Calculated properties

super-Cmcm InSb, indium-site niobium (site 1 of 2), 1 out of 12
functional: HSE06
remark: doubtful: a missing or small moment may come from starting with too little spin, or none
density of states within about 0.4 eV of the Fermi level: 0.372 states/eV per atom

SnPS₃, nanosheet
functional: HSE06
theoretical widest gap near the Fermi level: 2.302 eV
theoretical gap between filled and empty levels: 2.302 eV

(100)-oriented BaPdGe₃ surface [I4mm, tetragonal], slab thickness = 4.5 Å
functional: optB88-vdW
work function: 3.82 eV

alpha-quartz GeO₂, germanium-site sodium, 1 out of 9
functional: r²SCAN
theoretical gap between filled and empty levels: 1.538 eV

scheelite-type CaMoO4 [I41/a], Co substituting for Ca, 10% Co
functional: r²SCAN
net spin moment of the cell: 3 μB
largest spin moment on one atom: 2.679 μB

ZnMn₃O₇ [R-3, rhombohedral], neutral oxygen vacancy (next to 3 Mn), supercell size: 44 atoms, reference: pure elements
functional: PBEsol
remark: not the ground state
formation energy: 3.64 eV

LiScAuAl [F-43m, cubic]
functional: SCAN
mean electron effective mass: 0.75 m_e

(11-20)-oriented Rb₂LiIrH₆ surface [P-3m1, trigonal], slab thickness = 11.8 Å
functional: WC
ionization energy: 4.03 eV